With rev-vdW-DF2, we obtain for a sheet of WSeTe (+4.8% biaxial strain in its plane) a theoretical E_gap of 0.69 eV.